Computed values

## rhombohedral Hf3VTe8 [R-3m]
r²SCAN+D3(BJ) results
remark: doubtful
density of states within about 0.4 eV of the Fermi energy: 0.393 states/eV per atom
largest local magnetic moment (spin contribution): 1.799 Bohr magnetons